compound, space group, system, method, remark, result
gaseous acetonitrile (MeCN), -, "N atom (bonded to C), free molecule", CCSD(T) with a fixed core hole on r2SCAN+rVV10 geometries, -, "N 1s XPS peak shift in binding energy, referenced to N with 3 bonded H neighbours in NH₃ vapour 0.07 eV"
m-zirconium dioxide, -, "Ge at the Zr position paired with N at the O position, charge +3, on the O site with 3 Zr at 2.05 to 2.16 Å, atom: N with 2 O at 1.40 to 1.45 Å, 1 Ge at 1.89 Å and 1 Zr at 2.50 Å, part of the defect", r2SCAN ΔSCF, such values missed their lab check, N 1s BE shift referenced to the nitrogen-on-oxygen defect with charge -1 6.87 eV; initial-state contribution to the N 1s core-level shift relative to substitutional N on the O site in charge state -1 6.28 eV; final-state component of the N 1s CLS (vs. N_O with q = -1) 0.59 eV
(001)-oriented anatase TiO₂ after surface hydroxylation (4.7 × 10¹⁴ terminal OH groups/cm²), -, "N atom (in C8H25N4Ti; bonded to 2 C and Ti; accepting an H bond from O; one of 3 alike) of reacted Ti(NMe2)4 (turned into C8H25N4Ti (with H from the slab, on O)), adsorbate coverage of 0.78 per nm²", HSE06 ΔSCF on r2SCAN+rVV10 geometries, not checked against measurements; the real surface's full reconstruction is left out; other products may be lower, N 1s core-level shift (CLS) referenced to N bonded to 2 C and Ti in a free Ti(NMe2)4 molecule 0.63 eV
clean cubic TaN(100) in a distorted geometry, -, "N atom (bonded to 3 Si, and to Ta of the surface) of intact adsorbed trisilylamine, adsorbate coverage of 0.65 per nm²", PBEsol ΔSCF on r2SCAN+rVV10 geometries, "not checked against measurements; the thin slab distorts; the surface is metastable, as it has a lower form; the slab is probably too thin, so it may be 0.4 eV off; at best metastable, as a reacted form is lower; a bond of the surface opens", XPS chemical shift of N 1s vs. N bonded to 3 Si in SiH₃(NSi₂H₆)(g) (adsorbate-free surface work function added) -1.94 eV
Si3N4 on the polar faces of GaN, -, N atom (bonded to 1 H at 1.02 Å and 2 Si at 1.72 to 1.75 Å; 2.5 Å from the defect's centre; 2.6 Å into the amorphous Si3N4 from the interface at the Ga face (0001) of GaN) at an N dangling bond (backed by two Si and one Ga) (charge 0; spin moment 1 μB; 1.1 Å into the amorphous Si3N4 from the interface at the Ga face (0001) of GaN) in a stack, HSE06 ΔSCF, atoms' shifts narrowly missed their lab check; one small model of the interface; the mean of any spin-split line, N 1s CLS vs. the same atom with the defect absent -0.15 eV
"bare, unpassivated (100) TiN", -, "N atom (in C4H10N; bonded to H and C, and to Ti of the surface) of the adsorbed product of the step SiH2(NHtBu)2 → SiH2(NHtBu)* + NHtBu*, adsorbate coverage of 0.86 per nm²", r2SCAN ΔSCF on r2SCAN+rVV10 geometries, not checked against measurements; the program warned about the relaxation's electronic state; the product may have lower forms; the hole is probably overscreened in this small cell, "core-level N 1s binding-energy shift (relative to N bonded to H, C and Si in gaseous SiH2(NHtBu)2, after adding the adsorbate-free surface's work function) -3.15 eV; final-state (screening) part of the N 1s shift (relative to N bonded to H, C and Si in gaseous SiH2(NHtBu)2, after adding the adsorbate-free surface's work function) -2.56 eV"
wurtzite AlN, P63mc, "Ga on Al's site next to interstitial N, charge -3, atom: N with 5 Al at 1.77 to 2.03 Å, part of the defect", HSE06 ΔSCF on r2SCAN geometries, such values missed their lab check, N 1s core-level shift relative to the perfect crystal -3.74 eV
"Ta₂O₅ (amorphous, 4.7 surface OH per nm²)", -, "N atom (in C4H13N2OTi; bonded to 2 C and Ti, and to Ta of the surface) of the adsorbed product of the step O-Ti(NMe2)3* + H2O → O-Ti(NMe2)2(OH)* + HNMe2 (earlier: Ti(NMe2)4 binds at O-H and loses NMe2 as HNMe2), adsorbate coverage of 0.79 per nm²", PBEsol ΔSCF on r2SCAN+rVV10 geometries, "not checked against measurements; one small patch, and a learned potential made the glass; the surface is metastable, as it has a lower form; the product may have lower forms", N 1s core-level shift (CLS) referenced to N bonded to 2 C and Ti in a free Ti(NMe2)4 molecule -0.28 eV
"HfO₂ (amorphous, 6.7 surface OH per nm²)", -, "N atom (in C9H17N2Zr; bonded to 2 C and Zr, and to Hf of the surface) of the adsorbed product of the step O-H* + ZrCp(NMe2)3 → O-Zr(C5H5)(NMe2)2* + HNMe2, adsorbate coverage of 0.84 per nm²", PBEsol ΔSCF on r2SCAN+rVV10 geometries, "not checked against measurements; one small patch, and a learned potential made the glass; the product may have lower forms", N 1s BE shift relative to the average over 3 N atoms with 2 C and one Zr neighbor in free ZrCp(NMe2)3 molecules -0.56 eV
amorphous Al2O3 with 7.2 OH per nm², -, "N atom (in C12H31MoN4; bonded to C and Mo; one of 2 alike) of reacted Mo(NtBu)2(NMe2)2 (turned into C12H31MoN4 (with H from the slab, on O)), coverage 0.45 per nm²", PBEsol ΔSCF on r2SCAN+rVV10 geometries, "not checked against measurements; one small patch, and a learned potential made the glass; the surface is metastable, as it has a lower form; other products may be lower", core-level N 1s binding-energy shift (relative to N bonded to C and Mo in gaseous Mo(NtBu)2(NMe2)2) 0.60 eV
"bare, unpassivated (101̄0) GaN", -, "N atom (bonded to N and O) of intact adsorbed N2O, adsorbate coverage of 1.01 per nm²", r2SCAN ΔSCF on r2SCAN+rVV10 geometries, "not checked against measurements; less sure, as electrons probably drifted into a level that the hole pulls down", core-level N 1s binding-energy shift (relative to N bonded to N and O in gaseous N2O) -7.20 eV; final-state (screening) part of the N 1s shift (relative to N bonded to N and O in gaseous N2O) -3.48 eV
"InGaZnO₄ (amorphous, 6.9 surface OH per nm²)", -, "N atom (bonded to 2 C and Ta, and to Ga of the surface) of intact adsorbed Ta(NMe2)5, adsorbate coverage of 0.86 per nm²", r2SCAN ΔSCF on r2SCAN+rVV10 geometries, "not checked against measurements; one small patch, and a learned potential made the glass; the surface is metastable, as it has a lower form; at best metastable, as a reacted form is lower", "N 1s core-level shift vs. N bonded to 2 C and Ta in gas-phase Ta(NMe2)5, averaged over 5 such atoms 0.08 eV; initial-state N 1s binding energy shift vs. N bonded to 2 C and Ta in gas-phase Ta(NMe2)5, mean of 5 such atoms 0.93 eV; ΔE_FS, final-state part of the N 1s CLS referenced to N bound to 2 C and Ta in gaseous Ta(N(CH3)2)5, mean of 5 such atoms -0.85 eV"
BN, F-43m, "Be on B's site, charge -1, atom: N with 3 B at 1.52 Å and 1 Be at 1.65 Å, 1.6 Å from the defect", HSE06 ΔSCF on r2SCAN geometries, such values missed their lab check, N 1s core-level shift relative to the perfect crystal -1.68 eV
clean (100) surface of copper, -, "N atom (in C6H18N3Ti; bonded to 2 C and Ti, and to Cu of the surface) of the adsorbed product of the step Ti(NMe2)4 → Ti(NMe2)3* + NMe2*, adsorbate coverage of 0.99 per nm²", r2SCAN ΔSCF on r2SCAN+rVV10 geometries, not checked against measurements; the product may have lower forms, "N 1s BE shift vs. N bonded to 2 C and Ti in Ti(NMe2)4(g) (adsorbate-free surface WF added) 0.26 eV; initial-state part of the N 1s shift (relative to N bonded to 2 C and Ti in gaseous Ti(NMe2)4, after adding the adsorbate-free surface's work function) 2.42 eV; final-state (screening) part of the N 1s shift (relative to N bonded to 2 C and Ti in gaseous Ti(NMe2)4, after adding the adsorbate-free surface's work function) -2.16 eV"
"Ru(0001), with a full layer of H in fcc hollows", -, "N atom (in C16H40N4Ta, which has no bond to the surface; bonded to H, 2 C and Ta) of reacted Ta(NtBu)(NEt2)3 (turned into C16H40N4Ta (with H from the slab, with no bond to the surface)), coverage 0.63 per nm²", RPBE ΔSCF on r2SCAN+rVV10 geometries, not checked against measurements; other products may be lower; the hole is probably overscreened in this small cell, "core-level N 1s binding-energy shift (relative to N bonded to 2 C and Ta in gaseous Ta(NtBu)(NEt2)3, after adding the adsorbate-free surface's work function) 2.92 eV"
"bare, unpassivated (110) GaAs", -, "N atom (in C2H6N; bonded to 2 C, and to Ga of the surface) of the adsorbed product of the step Ti(NMe2)4 → Ti(NMe2)3* + NMe2*, adsorbate coverage of 0.74 per nm²", PBEsol ΔSCF on r2SCAN+rVV10 geometries, not checked against measurements; the product may have lower forms, N 1s core-level shift (CLS) referenced to N bonded to 2 C and Ti in a free Ti(NMe2)4 molecule -0.60 eV
bare Ge(100) p(2×2) surface with tilted dimers, -, "N atom (in C4H12NSi; bonded to 2 C and Si) of the adsorbed product of the step SiH2(NEt2)2 → SiH2(NEt2)* + NEt2*, adsorbate coverage of 0.78 per nm²", r2SCAN ΔSCF on r2SCAN+rVV10 geometries, not checked against measurements; the product may have lower forms, N 1s binding energy shift with respect to N bonded to 2 C and Si in vapour-phase SiH2(NEt2)2 -0.73 eV; initial-state part of the N 1s shift (relative to N bonded to 2 C and Si in gaseous SiH2(NEt2)2) 0.84 eV; final-state (screening) part of the N 1s shift (relative to N bonded to 2 C and Si in gaseous SiH2(NEt2)2) -1.57 eV
Si3N4 on Si(001), -, N atom (bonded to 1 H at 1.02 Å and 2 Si at 1.77 to 1.79 Å; bonded to the added H; 0.4 Å into the Si from the interface) at interstitial H (charge +1; 0.4 Å into the amorphous Si3N4 from the interface) in a stack, PBEsol ΔSCF on HSE06 geometries, atoms' shifts narrowly missed their lab check; one small model of the interface; a bond of the stack has broken, N 1s CLS vs. the same atom with the defect absent 0.65 eV; initial-state N 1s binding energy shift relative to the same atom in the defect-free structure 0.64 eV; final-state contribution to the N 1s core-level shift relative to the same atom without the defect 0.01 eV
"Si0.5Ge0.5(100)-(2×1), with one H on each dimer atom", -, "N atom (in C4H13N2Si; bonded to 2 C and Si; one of 2 alike) of the adsorbed product of the step Si-H* + SiH(NMe2)3 → Si-SiH(NMe2)2* + HNMe2, coverage 0.82 per nm²", HSE06 ΔSCF on r2SCAN+rVV10 geometries, not checked against measurements; one random arrangement of the alloy; the product may have lower forms, ΔE_B(N 1s) relative to gas-phase 3DMAS (N bound to 2 C and Si) -0.91 eV
Si3N4 on the polar faces of Al0.25Ga0.75N, -, N atom (bonded to 4 Si at 1.75 to 1.99 Å; 2.8 Å from the defect's centre; 4.2 Å into the amorphous Si3N4 from the interface at the N face (000-1) of Al0.25Ga0.75N) at interstitial H (charge +1; 4.7 Å into the amorphous Si3N4 from the interface at the N face (000-1) of Al0.25Ga0.75N) in a stack, r2SCAN ΔSCF on HSE06 geometries, atoms' shifts narrowly missed their lab check; one small model of the interface, N 1s CLS vs. the same atom with the defect absent 2.10 eV
β-Si3N4(0001) with 6.0 NH2 and 6.0 NH per nm², -, "N atom (in Cl3H3N2W; bonded to 2 H and N; accepting an H bond from N, donating an H bond to Cl) of the adsorbed product of the step N-WCl4* + N2H4 → N-WCl3(NHNH2)* + HCl (earlier: WCl5 binds at N-H and loses Cl as HCl), coverage 0.67 per nm²", PBEsol ΔSCF on r2SCAN+rVV10 geometries, not checked against measurements; the product may have lower forms, N 1s core-electron binding energy shift (ΔCEBE) relative to N bound to 2 H and N in an isolated N₂H₄ molecule -2.70 eV
"low-quartz SiO₂(0001), bare, siloxane-terminated", -, "N atom (in C2H6N; bonded to 2 C, and to Si of the surface) of the adsorbed product of the step SiMe3(NMe2) → SiMe3* + NMe2*, adsorbate coverage of 0.70 per nm²", r2SCAN ΔSCF on r2SCAN+rVV10 geometries, not checked against measurements; the product may have lower forms, XPS chemical shift of N 1s with respect to N bonded to 2 C and one Si in gaseous (dimethylamino)trimethylsilane 0.41 eV; initial-state contribution to the N 1s core-level shift relative to N bonded to 2 C and Si in gas-phase SiMe3(NMe2) 1.32 eV; final-state contribution to the N 1s core-level shift relative to N bonded to 2 C and Si in gas-phase SiMe3(NMe2) -0.91 eV
SiO₂ over Si₃N₄, -, N atom (bonded to 1 H at 1.03 Å and 3 Si at 1.81 to 2.06 Å; 4.8 Å from the defect's centre; 3.2 Å into the amorphous Si3N4 from the other interface) at an N vacancy (charge +1; 5.8 Å into the amorphous Si3N4 from the interface) in a stack, r2SCAN ΔSCF on HSE06 geometries, atoms' shifts narrowly missed their lab check; one small model of the interface; atoms move off their sites; a lower structure may be missing, N 1s CLS vs. the same atom with the defect absent 2.09 eV
clean (111) surface of platinum, -, "N atom (in C6H14NSi; bonded to 2 C and Si) of reacted SiH3(NiPr2) (split into C6H14NSi (on Pt) and 3 × H (on Pt)), adsorbate coverage of 0.94 per nm²", r2SCAN ΔSCF on r2SCAN+rVV10 geometries, not checked against measurements; other products may be lower, "vacuum-referenced N 1s BE shift (adsorbate-free substrate's work function added) from the gas-phase SiH₃(NiPr₂) value for N with bonds to 2 C and Si -0.06 eV; initial-state part of the N 1s shift (relative to N bonded to 2 C and Si in gaseous SiH3(NiPr2), after adding the adsorbate-free surface's work function) 2.17 eV; final-state (screening) part of the N 1s shift (relative to N bonded to 2 C and Si in gaseous SiH3(NiPr2), after adding the adsorbate-free surface's work function) -2.23 eV"
SiO₂ on polar GaN surfaces, -, N atom (bonded to 1 Si at 1.69 Å and 3 Ga at 1.98 to 2.04 Å; bonded to the added Si; 1.5 Å into the GaN from the interface at the Ga face (0001) of GaN) at a Ga dangling bond (backed by three N) with Si in place of the Ga (charge +2; 1.3 Å into the GaN from the interface at the Ga face (0001) of GaN) in a stack, r2SCAN ΔSCF on HSE06 geometries, atoms' shifts narrowly missed their lab check; one small model of the interface, N 1s CLS vs. the same atom with the defect absent 1.84 eV
"Si(100)-2×1 surface saturated with H–Si–Si–OH dimers, all oriented the same way within a row", -, "N atom (in a molecule with no bond to the surface; bonded to 3 C; accepting an H bond from O) of intact adsorbed NMe3, adsorbate coverage of 0.85 per nm²", HSE06 ΔSCF on r2SCAN+rVV10 geometries, "not checked against measurements; the surface is metastable, as it has a lower form", core-level N 1s binding-energy shift (relative to N bonded to 3 C in gaseous NMe3) -0.22 eV
Al₂O₃ layer on the (0001) surface of GaN, -, N atom (bonded to 1 N at 1.52 Å and 3 Ga at 2.02 to 2.10 Å; 1.6 Å from the defect's centre; 6.4 Å into the GaN from the interface at the N face (000-1) of GaN) at a Ga vacancy (charge +3; 6.1 Å into the GaN from the interface at the Ga face (0001) of GaN) in a stack, r2SCAN ΔSCF on HSE06 geometries, atoms' shifts narrowly missed their lab check; one small model of the interface; the glass has partly ordered; atoms move off their sites, N 1s CLS vs. the same atom with the defect absent 2.10 eV